Computed values

Formula  Case  Theory  Remark  Result
bare TiN(100)  reaction RuO4 → RuO3* + O* at a full inhibitor layer of acetic acid (bound by AcOH → C2H3O2* + ½ H2; 5.6 per nm²), less one molecule per cell,, 1.78 nm² cell  r2SCAN+rVV10  an unconfirmed saddle; its electronic state is in doubt  net Bader charge of the reacting Ti atom at the TS 2.03 e; net Bader charge of the reacting Ru atom at the TS 1.79 e; net Bader charge of the reacting O atom at the TS -0.95 e
amorphous HfO2 with 6.7 OH per nm²  reaction GaCl3 → GaCl2* + Cl* at a full inhibitor layer of aniline (bound by aniline + OH* → C6H6N* + H2O; 4.2 per nm²), 1.19 nm² cell  rev-vdW-DF2//r2SCAN+rVV10  not checked against measurements; one patch of a glass that a learned potential made  reaction energy with the products still adsorbed, referenced to the separated reactants 0.01 eV